Simulation summary

According to rev-vdW-DF2//r2SCAN+rVV10, WF6 on hydroxylated α-Al2O3(0001) with 15.3 bridging OH per nm² (coverage 0.73 per nm², intact) (remark: not checked against measurements; a bond of the surface opens) has an adsorption energy (negative if bound) of -0.64 eV.
At the r2SCAN+rVV10//rev-vdW-DF2 level, MoOF2(ads) on Mo(111) (remark: the same calculation in rev-vdW-DF2 missed its lab check) shows an adsorption energy (negative if bound) of -6.42 eV and a formation energy (against Mo(s), HF(g), H2O(g) and H2(g)) of -5.09 eV.
According to rev-vdW-DF2//r2SCAN+rVV10, O2 bound to hydroxylated monoclinic HfO2(001), areal density of bridging OH 7.6/nm² (coverage 0.95 per nm², intact) (remark: not checked against measurements) has an adsorption energy (negative if bound) of -0.13 eV.
According to optB88-vdW//rev-vdW-DF2, surface-bound SiF3CH3 on silicon-terminated tetragonal MoSi2(112) (remark: the same calculation in rev-vdW-DF2 missed its lab check) has an adsorption energy (negative if bound) of -0.38 eV and a formation energy (against CH4(g), SiH4(g), HF(g) and H2(g)) of -4.41 eV.
At the r2SCAN+rVV10//rev-vdW-DF2 level, H2O(ads) on RhAl(110) with Al/Rh termination (remark: the same calculation in rev-vdW-DF2 missed its lab check) shows an adsorption energy (negative if bound) of -0.60 eV.
At the ωB97M-V//r2SCAN+rVV10 level, SiMe4 adsorbed on Si(111), with one H on each top Si atom (coverage 0.87 per nm², intact) (remark: not checked against measurements) shows an adsorption energy (negative if bound) of -0.34 eV.
At the RPA@PBEsol//r2SCAN+rVV10 level, atomic Cl adsorbed on TiN(111), with a full layer of NH in the places of the next N (coverage 1.08 per nm²) (remark: not checked against measurements; an idealized termination) shows an adsorption energy (negative if bound) of -2.31 eV.
According to RPBE//rev-vdW-DF2, chd adsorbed on Ru(0001) precovered with 9.8 O per nm² (1.02 nm² cell, chd: 1,3-cyclohexadiene) (remark: the same calculation in rev-vdW-DF2 missed its lab check on clean surfaces; the layer rearranges into a higher form than its reference, and a lower one may exist) has an adsorption energy (negative if bound) of 0.57 eV and a change in adsorption energy from the clean surface (positive if weaker) of 1.29 eV.
At the RPBE-D3//r2SCAN+rVV10 level, NH3/m-WO3(001) (clean surface) (coverage 0.92 per nm², intact) shows an adsorption energy (negative if bound) of -1.20 eV.
At the HSE06-D3//r2SCAN+rVV10 level, HNCO adsorbed on α-cristobalite SiO2(101) with 4.9 single silanols per nm² (coverage 0.61 per nm², intact) (remark: the same calculation in r2SCAN+rVV10 missed its lab check; at best metastable, as a reacted form is lower in r2SCAN+rVV10) shows an adsorption energy (negative if bound) of -0.59 eV.
According to rev-vdW-DF2//r2SCAN+rVV10, atomic N adsorbed on fluorinated monoclinic ZrO2(-111), with 18.0 F per nm² (coverage 0.75 per nm²) (remark: not checked against measurements; distant slab atoms move, so it may depend on the cell's size; the surface is metastable, as it has a lower form; a bond of the surface opens) has an adsorption energy (negative if bound) of -1.17 eV and an adsorption energy (against half a free N2 molecule) of 3.98 eV.
According to RPBE-D3//r2SCAN+rVV10, the β-Si3N4(0001) surface bearing 6.0 NH2 and 6.0 NH per nm², with adsorbed MoCl5 (coverage 0.67 per nm², intact) (remark: not checked against measurements; the gap nearly closes, so it's sensitive to the cell and method) has an adsorption energy (negative if bound) of -1.45 eV.
At the rev-vdW-DF2 level, BuSH adsorbed on bare NiAl(110) (coverage 1.08 per nm², intact) (remark: the same calculation in r2SCAN+rVV10 missed its lab check) shows an adsorption energy (negative if bound) of -0.86 eV.
According to RPBE//rev-vdW-DF2, CH3C(CH3)O(ads) on Ni(111) (remark: the same calculation in rev-vdW-DF2 missed its lab check) has an adsorption energy (negative if bound) of 0.46 eV and a formation energy (against CH4(g), H2O(g) and H2(g)) of 3.64 eV.
According to optB88-vdW//rev-vdW-DF2, SiH3Cl(ads) on CoSi2(111) with Si termination (remark: the same calculation in rev-vdW-DF2 missed its lab check) has an adsorption energy (negative if bound) of -0.36 eV and a formation energy (against SiH4(g), HCl(g) and H2(g)) of -1.15 eV.
According to optB88-vdW//rev-vdW-DF2, CO on Ni-terminated δ-Ni2Si(100), axes b < a < c (remark: the same calculation in rev-vdW-DF2 missed its lab check) has an adsorption energy (negative if bound) of -1.78 eV and a formation energy (against CH4(g), H2O(g) and H2(g)) of 0.85 eV.
At the rev-vdW-DF2 level, C2H2(ads) on Ir(111) (remark: this method missed its lab check) shows an adsorption energy (negative if bound) of -3.06 eV and a formation energy (against CH4(g) and H2(g)) of 1.45 eV.
According to r2SCAN+rVV10, Co(0001) with adsorbed SiF4 and no other surface species or termination layer (coverage 1.19 per nm², intact) (remark: this method missed its lab check) has an adsorption energy (negative if bound) of -0.31 eV.
According to r2SCAN+rVV10//rev-vdW-DF2, adsorbed CH3NH2 on Si-terminated C54-TiSi2(111) (remark: the same calculation in rev-vdW-DF2 missed its lab check) has an adsorption energy (negative if bound) of -0.93 eV and a formation energy (against CH4(g), NH3(g) and H2(g)) of 0.21 eV.
According to RPBE-D3//r2SCAN+rVV10, atomic F adsorbed on bare tetragonal SrTiO3(001), TiO2-ended (coverage 0.83 per nm²) (remark: not checked against measurements; a self-trapped state could be lower; the gap nearly closes, so it's sensitive to the cell and method; the real surface's reconstruction is left out) has an adsorption energy (negative if bound) of -3.55 eV and an adsorption energy (against half a free F2 molecule) of -2.57 eV.
At the HSE06-D3//r2SCAN+rVV10 level, AlMe2Cl adsorbed on hydroxylated anatase TiO2(001), with 4.7 terminal OH per nm² (coverage 0.78 per nm², intact) (remark: not checked against measurements; the real surface's reconstruction is left out; counts from the monomer, though the vapour can be largely dimers; at best metastable, as a reacted form is lower in r2SCAN+rVV10) shows an adsorption energy (negative if bound) of -1.79 eV.
According to HSE06-D3//r2SCAN+rVV10, N2O/a-InGaZnO4, clean amorphous surface (coverage 0.86 per nm², intact) (remark: not checked against measurements; one small patch, and a learned potential made the glass) has an adsorption energy (negative if bound) of -0.54 eV.
At the RPBE//rev-vdW-DF2 level, H2 on Al-terminated RuAl(100) with 7.4 preadsorbed Al atoms per nm² (1.07 nm² cell) (remark: the same calculation in rev-vdW-DF2 missed its lab check on clean surfaces; a stray imaginary mode, so a lower structure may lie near) shows an adsorption energy (negative if bound) of 0.02 eV and a change in adsorption energy from the clean surface (positive if weaker) of 0.01 eV.
At the RPBE-D3//r2SCAN+rVV10 level, Cl2 adsorbed on the chlorine-terminated Si0.5Ge0.5(100) surface with a (2×1) dimer reconstruction and a single Cl on each dimer atom (coverage 0.82 per nm², intact) (remark: not checked against measurements; one random arrangement of the alloy; at best metastable, as a reacted form is lower in r2SCAN+rVV10) shows an adsorption energy (negative if bound) of -0.14 eV.